First-principles data

Q: What does r²SCAN give for TiZr2HfO8 (P2) (P2 configuration, 25% heteroatomic pairs)?
A: The energy relative to the C222 order with 100% unlike pairs is 0.381 meV/atom.